Calculated properties

Compound; Theory; Remark; Result
tetragonal CuAlS2(110) grown on cubic Si(100), fit 4; r2SCAN+rVV10; -; "work of interfacial separation 1.27 J/m^2; shortest film–substrate distance 2.21 angstrom; interfacial dipole energy 0.0303 eV"
cubic La2O3(110) grown on fluorite-type HgF2(110); r2SCAN+rVV10; -; "work of interfacial separation 2.09 J/m^2; shortest film–substrate distance 2.02 angstrom; interfacial dipole energy -1.57 eV"
monoclinic Pd7Se2(100) grown on fcc Pd(111), fit 2; r2SCAN+rVV10; -; "work of interfacial separation 2.61 J/m^2; shortest film–substrate distance 2.61 angstrom; ΔΦ (Pd7Se2 relative to Pd) -0.186 eV"
orthorhombic Mg2SiO4(101) grown on cubic ZnSe(100); r2SCAN+rVV10; -; "work of interfacial separation 1.28 J/m^2; shortest film–substrate distance 1.88 angstrom; interfacial dipole energy -1.43 eV"
Ni(111)/Y2O3(110) (bixbyite structure) interface; r2SCAN+rVV10; this method failed a lab check: a work of adhesion's change between two substrates; "work of separation (WoS) 1.53 J/m^2; W_adh (upper limit 2 × metal surface energy) 1.53 J/m^2; equilibrium contact angle 112 deg"
R-3m RbSmS2(10-14) on P63/m PrBr3(10-10); r2SCAN+rVV10; -; "work of interfacial separation 0.357 J/m^2; shortest film–substrate distance 2.91 angstrom; interfacial dipole energy -1.45 eV"
I4/mcm Cr5B3(001) on Pnma Ir2Si(100); r2SCAN+rVV10; -; "work of interfacial separation 5.65 J/m^2; shortest film–substrate distance 2.19 angstrom; ΔΦ (Cr5B3 relative to Ir2Si) -0.323 eV"
Fd-3m Ti2C(100) on I-42m Cu2HgSiTe4(001); r2SCAN+rVV10; this method failed a lab check: work of separation; work of interfacial separation 1.82 J/m^2
tetragonal CaHI(001) grown on cubic Si(100); r2SCAN+rVV10; -; "work of interfacial separation 0.321 J/m^2; shortest film–substrate distance 3.74 angstrom; interfacial dipole energy -0.416 eV"
anti-ThCr2Si2-type La2BiO2(103) grown on monoclinic In6S7(001); r2SCAN+rVV10; this method failed a lab check: work of separation; work of interfacial separation 0.876 J/m^2
MAX-phase Zr2InN(0001) grown on tetragonal AgInS2(101); r2SCAN+rVV10; this method failed a lab check: work of separation; work of interfacial separation 3.40 J/m^2
K(110)/NbC(110) (rock salt structure) interface; r2SCAN+rVV10; -; "work of separation (WoS) 1.26 J/m^2; W_adh (upper limit 2 × metal surface energy) 0.265 J/m^2; equilibrium contact angle 0 deg; equilibrium interfacial distance d0 2.39 angstrom"
rhombohedral Ga2O3(0001) grown on trigonal HfSe2(0001); r2SCAN+rVV10; -; "work of interfacial separation 0.404 J/m^2; shortest film–substrate distance 2.87 angstrom; interfacial dipole energy 0.657 eV"
tetragonal W2B(211) grown on fcc Au(100); r2SCAN+rVV10; -; "work of interfacial separation 3.26 J/m^2; shortest film–substrate distance 2.15 angstrom; ΔΦ (W2B relative to Au) -0.306 eV"
Fm-3m RbCl(110) on I-42d CuGaS2(101), fit 2; r2SCAN+rVV10; -; "work of interfacial separation 0.479 J/m^2; shortest film–substrate distance 2.32 angstrom; interfacial dipole energy -2.08 eV"
fcc Cu(110) grown on tetragonal CdGeAs2(110), fit 2; r2SCAN+rVV10; this method failed a lab check: work of separation; work of interfacial separation 1.92 J/m^2
hexagonal InGaO3(0001) grown on hexagonal MoSe2(0001); r2SCAN+rVV10; -; "work of interfacial separation 0.294 J/m^2; shortest film–substrate distance 3.20 angstrom; interfacial dipole energy 0.0739 eV"
monoclinic TiS3(10-1) grown on tetragonal CuAlS2(101); r2SCAN+rVV10; -; "work of interfacial separation 0.394 J/m^2; shortest film–substrate distance 2.22 angstrom; interfacial dipole energy -0.307 eV"
F-43m GaP(110) on P4/nmm SrHCl(101), fit 2; r2SCAN+rVV10; -; "work of interfacial separation 0.604 J/m^2; shortest film–substrate distance 1.67 angstrom; interfacial dipole energy 0.777 eV"
P-3m1 SnS2(0001) on C2/c Bi2Ti4O11(20-1); r2SCAN+rVV10; -; "work of interfacial separation 0.280 J/m^2; shortest film–substrate distance 2.81 angstrom; interfacial dipole energy -0.0161 eV"
Fm-3m MgS(100) on C2/c GdNbO4(110), fit 2; r2SCAN+rVV10; -; "work of interfacial separation 0.760 J/m^2; shortest film–substrate distance 2.04 angstrom; interfacial dipole energy 1.34 eV"
orthorhombic AgCuS(010) grown on tetragonal AlInP2(001) [zincblende (100)]; r2SCAN+rVV10; -; "work of interfacial separation 0.879 J/m^2; shortest film–substrate distance 2.49 angstrom; interfacial dipole energy 0.690 eV"
hexagonal Ta4AlC3(0001) grown on hexagonal AuSn(10-10); r2SCAN+rVV10; -; "work of interfacial separation 3.15 J/m^2; shortest film–substrate distance 2.81 angstrom; ΔΦ (Ta4AlC3 relative to AuSn) 0.550 eV"
Immm Ti3B4(001) on Immm Nb3B4(001); r2SCAN+rVV10; -; "work of interfacial separation 6.52 J/m^2; shortest film–substrate distance 2.52 angstrom; ΔΦ (Ti3B4 relative to Nb3B4) -0.444 eV"